- InAlS3 in R3c: PBEsol Debye temperature from elastic constants 383.8 K
- Mg1 Sn1 Zn1 in #186: PET-MAD-S 1.6 (machine-learned potential) K<sub>0</sub> 55 GPa